Calculated properties

the transition state of the gas-phase oxidative addition IrCl(CO)3 + CH3CH2I → Ir(C2H5)ClI(CO)3 (singlet path) was studied in ωB97X-D3(BJ), where its C-I distance (breaking bond) equals 2.63 Å, its C-I Mayer bond order (breaking bond) equals 0.61, its Ir-C distance (forming bond) equals 2.72 Å, its Ir-C Mayer bond order (forming bond) equals 0.26, its Ir-I distance (forming bond) equals 2.76 Å and its Ir-I Mayer bond order (forming bond) equals 0.46.